We ran r2SCAN+D4 on phosphoryl fluoride (POF3) (space group No. 62) and found that its magnetization M is 0.00 μB/atom. We ran r2SCAN+rVV10 on the YCBr (001) surface (space group No. 12) and found that its γ_surf is 0.12 J m⁻². We ran DFT-HSE06 on BaWO4 (space group P6222) and found that its calculated energy gap is 6.32 eV. When TiNbV (space group Fmm2) is calculated with DFT-r2SCAN, the magnetization M is 0.00 μB/atom. When vacancy-ordered double perovskite Rb2TiCl6 (space group Fm-3m) is calculated with DFT-PBE, the density is 2.66 g/cm3, the formation energy with respect to competing phases is -59 meV per atom and the cohesive energy E_c is 3.57 eV per atom. As measured, it has a density of 2.92 g/cm³ (298 K). When TiMoC2 (space group No. 141) is calculated with DFT-r2SCAN, the shear modulus μ is 206 GPa and the Young's modulus (Y) is 507 GPa. When BaSb (space group P-62m) is calculated with r2SCAN+rVV10, the density is 5.02 g/cm3, the formation energy with respect to competing phases is 2 meV per atom and the cohesive energy E_c is 3.73 eV per atom. When LaB4N5 (space group No. 4) is calculated with DFT-r2SCAN, the magnetization M is 0.00 μB/atom. We ran DFT-r2SCAN on LiY2B6 (space group No. 10) and found that its magnetization M is 0.00 μB/atom. We ran DFT-r2SCAN on LiInRh4O8 (space group No. 216) and found that its average lithium binding energy E_b is 3.86 eV per atom, its volume expansion on Li insertion, relative to the empty host is -1.3 %, its average open-circuit voltage (OCV) for full lithium removal is 3.86 V, its energy above competing phases after complete Li removal is 85 meV per atom and its energy above the convex hull with all lithium removed is 85 meV per atom. We ran DFT-HSE06 on CaCu4P2 (space group No. 166) and found that its magnetization M is 0.00 μB/atom. We ran DFT-r2SCAN on Zr3FeCo4 (space group No. 229) and found that its density is 7.69 g/cm3, its formation energy with respect to competing phases is 117 meV per atom, its cohesive energy E_c is 5.26 eV per atom and its DOS(E_F) is 0.50 per eV per atom. When InZrF6 (space group No. 225) is calculated with DFT-r2SCAN, the cell volume per atom is 20.2 Å3/atom. We ran r2SCAN+rVV10 on Na2AgBi (space group No. 63) and found that its magnetization M is 0.00 μB/atom. When HfCo5 (space group No. 186) is calculated with DFT-r2SCAN, the density is 10.55 g/cm3, the formation energy with respect to competing phases is 39 meV per atom, the cohesive energy E_c is 5.13 eV per atom and the DOS(E_F) is 0.77 per eV per atom. When Zr5Pb2C3 (space group R-3m) is calculated with DFT-r2SCAN, the bulk modulus B is 139 GPa. We ran r2SCANh on CuNiO(SO4) (space group No. 15) and found that its cell volume per atom is 10.8 Å3/atom. We ran DFT-HSE06 on Hg3Te2I2 (space group No. 199) and found that its calculated energy gap is 2.50 eV. Measurements on Hg3Te2I2 (monoclinic, C2/c) find a band gap of 2.1 eV. When Cu2ZnB2S5 (space group C2) is calculated with DFT-HSE06, the calculated smallest valence-to-conduction band separation at the same k-point is 3.34 eV. When Li2Nb2CN2 (space group No. 186) is calculated with DFT-r2SCAN, the cell volume per atom is 9.8 Å3/atom. We ran DFT-PBE on LiNi2Al (space group No. 225) and found that its E_f is -0.39 eV per atom. We ran r2SCAN+U on CsMnF4 (space group No. 127) and found that its calculated smallest valence-to-conduction band separation at the same k-point is 2.07 eV. We ran r2SCAN+rVV10 on BaIrN (space group No. 194) and found that its E_f is -0.66 eV per atom. When zirconium nitride chloride (ZrNCl) (space group No. 166) (gap: HSE06, wavelength: 589, thickness: 500) is calculated with an independent-particle absorption spectrum (r2SCAN+rVV10, shifted to HSE06's gap), the calculated absorption onset relative to the band gap is 1.09 eV, the RI at 589 nm is 2.39 and the optical anisotropy Δn (589 nm) is 0.143.